First-principles data

compound, symmetry, functional, volume per atom [Å³/atom]
monoclinic NbWTe₄, P2/m, rVV10, 27.4